Computed values

F located at the Σ7 (0001) twist grain boundary of hcp Ru, one solute atom per 1.33 nm²
functional: r²SCAN
remark: not checked against measurements
solute energy at the most stable free-surface site on either side of the fracture, relative to substitutional solution in bulk Ru (negative = segregates): -5.04 eV